DFT results

| compound | symmetry | theory | linear dichroism at the N 1s absorption edge [Mb] | E_CBM − E_peak for the first N K-edge XANES peak (BSE) [eV] |
|---|---|---|---|---|
| (NO2)H3F4 | R3 | BSE on r2SCAN | 23.292 | 10 |
| monoclinic (NO2)BrF6 (nitryl hexafluorobromate) | C2/m, No. 12 | BSE on r2SCAN | 23.199 | 9.1 |